rutile GeO2 (P42/mnm) containing 7.5×10²⁰ cm⁻³ substitutional Hf on Ge sites (2.08% site fraction), neutral dopants on a regular lattice, r2SCAN cell of the dopant-free crystal, SOC off / LAK on r2SCAN geometries (remark: the same calculation in HSE06 missed its lab check) / calculated ΔE_g on doping (host-like band edges): 0.109 eV
P63mc GaN containing 2.7×10²¹ cm⁻³ of Al_Ga substitutional defects (6.25% of Ga sites), neutral dopants on a regular lattice, r2SCAN cell of the dopant-free crystal, SOC off / LAK on r2SCAN geometries (remark: the same calculation in HSE06 missed its lab check) / calculated ΔE_g on doping (host-like band edges): 0.098 eV
BP (F-43m) with Si on 6.25% of the P sites (2.7×10²¹ cm⁻³), periodic array of neutral dopants, at the undoped r2SCAN lattice, no spin-orbit coupling / r2SCAN meta-GGA (remark: the same calculation in HSE06 missed its lab check) / calculated ΔE_g on doping (host-like band edges): -0.130 eV
4H-SiC (P63mc) with O on 2.78% of the C sites (1.3×10²¹ cm⁻³), periodic array of neutral dopants, site beside 4 Si (quasi-cubic), at the undoped r2SCAN lattice, site symmetry m, no spin-orbit coupling / TASK on r2SCAN geometries (remark: not checked against measurements; another form is close in energy, and other methods may prefer it; other states lie between the host-like edges) / calculated ΔE_g on doping (host-like band edges): 0.066 eV
ZnSe (space group F-43m) doped with 3.4×10²⁰ cm⁻³ Li occupying 1.56% of the Zn sublattice, neutral dopants on a regular lattice, r2SCAN cell of the dopant-free crystal, SOC off / TASK on r2SCAN geometries (remark: the same calculation in HSE06 missed its lab check) / calculated ΔE_g on doping (host-like band edges): 0.013 eV
F-substituted α-Ga2O3 (R-3c) ([F] = 2.6×10²¹ cm⁻³, 4.17% of O sites), neutral dopants on a regular lattice, r2SCAN cell of the dopant-free crystal, SOC off / HSE06 on r2SCAN geometries (remark: this method missed its lab check) / calculated ΔE_g on doping (host-like band edges): -0.331 eV
Ia-3 phase of In2O3 with selenium incorporated at 1.04% of its oxygen sites (4.8×10²⁰ dopants per cm³), neutral dopants on a regular lattice, r2SCAN cell of the dopant-free crystal, SOC off / LAK on r2SCAN geometries (remark: the same calculation in HSE06 missed its lab check; other states lie between the host-like edges) / calculated ΔE_g on doping (host-like band edges): 0.057 eV
GaN (P63mc) with Sc on 2.78% of the Ga sites (1.2×10²¹ cm⁻³), periodic array of neutral dopants, at the undoped r2SCAN lattice, no spin-orbit coupling / r2SCAN meta-GGA (remark: the same calculation in HSE06 missed its lab check) / calculated ΔE_g on doping (host-like band edges): 0.109 eV
ZnSe (F-43m) with Na on 1.56% of the Zn sites (3.4×10²⁰ cm⁻³), periodic array of neutral dopants, at the undoped r2SCAN lattice, no spin-orbit coupling / r2SCAN meta-GGA (remark: the same calculation in HSE06 missed its lab check) / calculated ΔE_g on doping (host-like band edges): -0.001 eV
2H-CdSe (P6₃mc) with Br substituting for 1.39% of the Se, 2.4×10²⁰ cm⁻³, periodic impurity array (q = 0), undoped r2SCAN+rVV10 latt. params., w/o SOC / r2SCAN meta-GGA (remark: the same calculation in HSE06 missed its lab check) / calculated ΔE_g on doping (host-like band edges): -0.006 eV